Computed values

Ta3NbO10 (Pm), +1.5% shear strain between [100] and [010]
functional: GGA-PBE
mean nearest-neighbour (NN) spacing: 1.901 Å
minimum first-shell distance around O: 1.798 Å
longest O–neighbour distance in the first coordination sphere: 2.239 Å

zinc-blende GaP, -3% (001) biaxial strain
functional: PBEsol+D3(BJ)
frequency of the lowest Γ-point optical mode (negative values denote imaginary frequencies): 387.7 cm^-1

rutile-type MgF$_{2}$, +0.8% (001) biaxial strain
functional: GGA-PBE
static relative permittivity: 5.5
measured: unstrained MgF2 (P42/mnm): static permittivity 5.5

ZnSnN$_{2}$ (Pm)
functional: PET-OMAD-S (machine-learned potential)
enthalpy of formation: 0.01 eV atom⁻¹

GdLaAg$_{4}$Sn$_{4}$ (P4mm), +2% biaxial strain in (110), no Poisson relaxation
functional: GGA-PBEsol
largest atomic spin magnetic moment: 6.738 μ_B
strain energy E$_{s}$: 9.165 meV/atom
mean in-plane stress (negative in compression): 3.118 GPa

Mg2CdHg3O6 (P3m1)
functional: GGA-PBEsol
remark: doubtful: it includes the strain energy of another functional's geometry
enthalpy of formation: -1.14 eV atom⁻¹

NaNbO$_{3}$ (R3m)
functional: PET-MAD-S 1.6 (machine-learned potential)
remark: without LO-TO splitting
highest-frequency Γ mode without LO–TO splitting: 615 cm^-1

LaNi$_{2}$Si$_{2}$ (I4/mmm)
functional: GGA-PBE
frequency of the lowest Γ-point optical mode (negative values denote imaginary frequencies): 92.12 cm^-1

NaCl-type SnSe
functional: r²SCAN
shear modulus (VRH average): 32.44 GPa
VRH Young's modulus: 81.19 GPa
elastic tensor component C$_{11}$: 139.1 GPa
elastic tensor component C$_{12}$: 12.01 GPa
elastic tensor component C$_{44}$: 19.95 GPa
Poisson's ratio ν$_{H}$ in the Hill approximation: 0.251
measured: SnSe (α, Pnma): shear modulus 16 GPa, Young's modulus 39 GPa, Poisson's ratio 0.22

Sr$_{2}$ZrSnO$_{6}$ (I4/m), +1.5% (001) biaxial strain
functional: PET-MAD-S 1.6 (machine-learned potential)
strain energy E$_{s}$: 5.369 meV/atom
mean in-plane stress (negative in compression): 4.155 GPa

ScIn$_{2}$AlO$_{6}$ (R3)
functional: GGA-PBEsol
remark: doubtful: the differences between the cells may be largely numerical noise or rounding
electron effective mass m*: 0.32 m0

alpha-quartz SiO$_{2}$ (P3$_{2}$21)
functional: BKS (force field)
energy relative to the P21 phase: -67.91 meV/atom